Relaxed structures from a DFT study of Al substituting for Cu at the Σ5 (210)[001] symmetric tilt grain boundary in fcc Cu; one Al atom per 0.14 nm² of boundary, pulled along its normal at 0 K with the lateral lattice held, 30-site bicrystal 3.6 Å across at its narrowest with boundaries 12 Å apart

They can include metastable forms, forms that only their symmetry keeps from distorting, and reference structures, such as a clean host or a free molecule. Many lattices were held, and may come from another functional. Learned potentials proposed many of the starting structures, and made any amorphous part.

A periodic cell (2 Al and 28 Cu atoms), relaxed in RPBE with the lattice held, which leaves a tensile stress of 15.1 GPa along z:
30
Lattice="3.6801 0 0 -1.84 4.1144 0 0 0 29.9797" pbc="T T T"
Cu 0.918 2.437 1.314
Cu 2.748 0.751 2.349
Cu -0.926 3.232 3.262
Cu 0.912 1.612 4.182
Cu 0.911 4.087 5.139
Cu -0.929 2.452 6.085
Cu 0.911 0.814 7.004
Cu 0.909 3.294 7.969
Cu 2.751 1.657 8.89
Cu 0.911 0.021 9.833
Cu 0.907 2.496 10.79
Cu 2.748 0.879 11.713
Cu -0.929 3.359 12.623
Cu 0.909 1.674 13.662
Al 2.738 0.001 14.986
Cu 0.917 1.675 16.305
Cu -0.916 3.359 17.34
Cu 2.759 0.879 18.252
Cu 0.92 2.499 19.175
Cu 0.921 0.023 20.13
Cu 2.762 1.658 21.076
Cu 0.923 3.296 21.996
Cu 0.923 0.817 22.959
Cu -0.918 2.455 23.88
Cu 0.925 4.089 24.824
Cu 0.925 1.614 25.78
Cu -0.915 3.234 26.703
Cu 2.761 0.753 27.614
Cu 0.925 2.438 28.648
Al -0.896 4.111 29.97

A periodic cell (2 Al and 28 Cu atoms), relaxed in RPBE with the lattice held, which leaves a tensile stress of 15.4 GPa along z:
30
Lattice="3.6801 0 0 -1.84 4.1144 0 0 0 30.7419" pbc="T T T"
Cu 0.918 2.49 1.328
Cu 2.763 0.785 2.468
Cu -0.917 3.252 3.386
Cu 0.923 1.626 4.328
Cu 0.923 4.1 5.288
Cu -0.915 2.462 6.25
Cu 0.925 0.819 7.185
Cu 0.926 3.294 8.16
Cu 2.766 1.652 9.097
Cu 0.925 0.013 10.061
Cu 0.924 2.486 11.021
Cu 2.763 0.861 11.962
Cu -0.913 3.328 12.881
Cu 0.916 1.622 14.019
Al 0.903 4.064 15.373
Cu 0.903 1.625 16.708
Cu -0.942 3.328 17.834
Cu 2.738 0.861 18.754
Cu 0.898 2.488 19.695
Cu 0.899 0.014 20.656
Cu 2.738 1.653 21.618
Cu 0.898 3.295 22.557
Cu 0.898 0.82 23.531
Cu -0.941 2.462 24.466
Cu 0.9 4.098 25.429
Cu 0.902 1.626 26.389
Cu -0.939 3.251 27.333
Cu 2.737 0.786 28.25
Cu 0.907 2.49 29.383
Al 0.917 0.047 30.721

A periodic cell (2 Al and 28 Cu atoms), relaxed in RPBE with the lattice held, which leaves a tensile stress of 15.5 GPa along z:
30
Lattice="3.6801 0 0 -1.84 4.1144 0 0 0 31.123" pbc="T T T"
Cu 0.911 2.516 1.33
Cu 2.742 0.8 2.526
Cu -0.935 3.26 3.446
Cu 0.905 1.631 4.397
Cu 0.904 4.102 5.359
Cu -0.936 2.461 6.331
Cu 0.904 0.818 7.275
Cu 0.903 3.29 8.252
Cu 2.743 1.647 9.197
Cu 0.903 0.006 10.167
Cu 0.902 2.479 11.13
Cu 2.742 0.85 12.082
Cu -0.936 3.311 13.006
Cu 0.902 1.597 14.184
Al 0.897 4.041 15.528
Cu 0.911 1.596 16.891
Cu -0.915 3.312 18.084
Cu 2.762 0.851 19.008
Cu 0.922 2.481 19.958
Cu 0.922 0.009 20.922
Cu 2.763 1.65 21.891
Cu 0.923 3.293 22.837
Cu 0.924 0.821 23.814
Cu -0.916 2.465 24.76
Cu 0.924 4.106 25.729
Cu 0.925 1.633 26.693
Cu -0.915 3.263 27.645
Cu 2.764 0.801 28.569
Cu 0.92 2.515 29.746
Al 0.92 0.071 31.084

A periodic cell (2 Al and 28 Cu atoms), relaxed in RPBE with the lattice held, which leaves a tensile stress of 15.5 GPa along z:
30
Lattice="3.6801 0 0 -1.84 4.1144 0 0 0 31.3135" pbc="T T T"
Cu 0.915 2.534 1.329
Cu 2.779 0.809 2.564
Cu -0.904 3.265 3.486
Cu 0.935 1.634 4.441
Cu 0.935 4.108 5.403
Cu -0.905 2.466 6.378
Cu 0.934 0.821 7.325
Cu 0.935 3.293 8.303
Cu 2.775 1.649 9.25
Cu 0.934 0.008 10.225
Cu 0.935 2.48 11.187
Cu 2.774 0.849 12.141
Cu -0.902 3.307 13.064
Cu 0.921 1.583 14.294
Al 0.909 4.034 15.673
Cu 0.905 1.589 17.01
Cu -0.939 3.31 18.214
Cu 2.74 0.852 19.144
Cu 0.9 2.482 20.1
Cu 0.9 0.011 21.062
Cu 2.74 1.652 22.035
Cu 0.9 3.296 22.981
Cu 0.9 0.825 23.962
Cu -0.94 2.469 24.908
Cu 0.901 4.11 25.88
Cu 0.901 1.637 26.842
Cu -0.939 3.269 27.799
Cu 2.74 0.81 28.729
Cu 0.898 2.529 29.927
Al 0.886 0.084 31.258
